DFT results

Task: estimate the DFT-HSE06 result for a (010)-oriented monoclinic Tl2Au2P2Se6 surface [C2/m] (outermost layer 2 Se (out of AuSe2), subsurface Au (out of AuSe2) and Tl2P2Se2, from the bulk band edges).
Answer: conduction band minimum below the vacuum level 4.2 eV

Task: estimate the DFT-r2SCAN result for a (11-1)-oriented monoclinic Ca3LaIr surface [C2/m] (outermost layer Ca, subsurface Ca and CaLa).
Answer: surface energy σ 0.5 J m-2